zinc-blende GaP (F-43m), interstitial H, charge +1, C3v symmetry | r2SCAN | bond length r(H–P) at the defect centre (64-site cell, one-point Brillouin-zone sampling): 1.417 Å | total spin magnetic moment: 0 μ_B